formula; space group; theory; average volume per atom [Å³/atom]
MgZn2O3; #186; SevenNet-0+D3(BJ) (machine-learned potential); 12